Within GGA-PBE, a sheet of HfVSe<sub>4</sub> in C2/m, no. 12 (1 layer) is found to have a workfunction of 5.5 eV.
A (100)-oriented surface of In<sub>6</sub>Al in C2/m, no. 12 (11.7 Å film) was studied in PW91, where its workfunction equals 3.9 eV.
A (0001) film of WSi<sub>2</sub> (about 9 Å thick, with Mo for the outermost W) was studied in GGA-PBEsol, where its workfunction equals 4.3 eV.
Within r²SCAN+rVV10, a (0001) film of LaAl<sub>3</sub> (about 9 Å thick, with In for the outermost Al) is found to have a workfunction of 3.7 eV.
Within GGA-PBE, a (110)-oriented surface of Fe<sub>2</sub>CoNi<sub>2</sub> in I4/mmm, no. 139 (7.0 Å film) is found to have a workfunction of 4.3 eV.
Within GGA-PBEsol, the (100) surface of CaZrAl2Pb2 in I4mm (8.5 Å film) is found to have a workfunction of 3.2 eV.
A (110)-oriented surface of InGaSe<sub>2</sub> in P4/mmm, no. 123 (8.5 Å film) was studied in GGA-PBE (remark: doubtful: the k-mesh, or the interpolation on it, may be too coarse), where its workfunction equals 4.5 eV.
A sheet of NbWS<sub>4</sub> in Cm, no. 8 (1 layer) was studied in GGA-PBE, where its workfunction equals 5.9 eV.
Within PBE+D3(BJ), a (11-20)-oriented surface of SiC<sub>3</sub> in R3m, no. 160 (7.1 Å film) is found to have a workfunction of 4.9 eV.
Within r²SCAN, a (100)-oriented surface of Y<sub>3</sub>Al<sub>2</sub> in P4<sub>2</sub>/mnm, no. 136 (12.4 Å film) is found to have a workfunction of 3.3 eV.
The (10-11) surface of trigonal Te in P3121 (9.6 Å film) was studied in GGA-PBEsol, where its workfunction equals 4.4 eV. Experiment gives Te (hexagonal, P3121) a work function of 4.95 eV.
Within GGA-PBEsol, a (11-20)-oriented surface of PtNiAl<sub>3</sub> in P3m1, no. 156 (4.1 Å film) is found to have a workfunction of 4.8 eV.
Within r²SCAN, a (100)-oriented surface of Fe<sub>4</sub>Co in C2/m, no. 12 (3.5 Å film) (remark: doubtful) is found to have a workfunction of 4.7 eV.
A (110)-oriented surface of TaWMo<sub>2</sub> in Fm-3m, no. 225 (9.1 Å film) was studied in GGA-PBEsol, where its workfunction equals 4.7 eV.
A (110)-oriented surface of RuGe in Pm-3m, no. 221 (17.0 Å film) was studied in GGA-PBEsol, where its workfunction equals 4.9 eV.
Within vdW-DF, a sheet of 2H-VS2 in P63/mmc (4 layers) is found to have a workfunction of 5.9 eV.